Calculated properties

With PET-OMat corrected by r2SCAN, by heating in classical dynamics, we obtain for MnHfF$_{6}$ [Fm$\bar{3}$m, no. 225] a temperature of its mean structure's first change of symmetry in dynamics under a potential corrected by DFT of 125 K.